Simulation summary

We ran DFT (PBEsol) on a slab model of the (0001) surface of Rh2Co (thickness ≈ 13 Å, indexed as {111} in the underlying cubic cell) and found that its net spin moment is 0.6 μ_B/atom.

When Fe8Co4SiGe3 (space group P-43m, no. 215) is calculated with DFT (PBEsol), the net spin moment is 1.2 μ_B/atom.

We ran DFT (PBEsol) on PdNiF6 (10-10) (space group R-3, no. 148) (5.7-Å-thick slab) and found that its net spin moment is 0.1 μ_B/atom.

When Na2CrF4 (space group P21/c, no. 14) is calculated with hybrid DFT (HSE06), the net spin moment is 0.6 μ_B/atom.

We ran DFT (r2SCAN) on Cr2Ti4TaNbN8 (space group C2/m, no. 12) and found that its net spin moment is 0.3 μ_B/atom.

We ran DFT (r2SCAN) on the (100) surface of Cu2MnSiS4 (space group I-42m) (10.6 Å film) and found that its net spin moment is 0.6 μ_B/atom.

We ran DFT (r2SCAN) on TiCo4Cu (space group F-43m, no. 216) (remark: doubtful) and found that its net spin moment is 0.9 μ_B/atom.

When Fe5CoPt4 (110) (space group Pmmm, no. 47) (8.6-Å-thick slab) is calculated with hybrid DFT (HSE06) (remark: doubtful: the run may have ended in a false, metastable or unconverged electronic or spin state), the net spin moment is 2.0 μ_B/atom.

When a sheet of PtSnV2Se8 (space group C2/m) (2 layers) is calculated with DFT (LDA) (remark: doubtful: the cells may differ in a second way, such as a distortion that only some of them made, so their differences needn't come from the stated change), the net spin moment is 0.2 μ_B/atom.

When the (10-10) surface of Fe3Co2Pt (space group P-3m1) (3.5 Å film) is calculated with DFT (PBEsol) (remark: doubtful), the net spin moment is 2.1 μ_B/atom.

When K2MnGeF6 (space group R-3) is calculated with DFT (r2SCAN), the net spin moment is 0.5 μ_B/atom.

We ran DFT (PBEsol) on the (001) surface of Fe3Ni8 (space group C2/m) (8.6 Å film) and found that its net spin moment is 1.3 μ_B/atom.

When Hf2FePtSb2 (110) (space group I-42d, no. 122) (6.6-Å-thick slab) is calculated with vdW-DF-cx, the net spin moment is 0.1 μ_B/atom.

When VNbO4 (001) (space group C2/m, no. 12) (12.5-Å-thick slab) is calculated with DFT (PBEsol), the net spin moment is 0.3 μ_B/atom.

When NbVW2O10 (space group C2, no. 5) is calculated with DFT (r2SCAN), the net spin moment is 0.1 μ_B/atom.

We ran DFT (r2SCAN) on C14 TiZn2 (space group P63/mmc, no. 194) and found that its net spin moment is 0.5 μ_B/atom.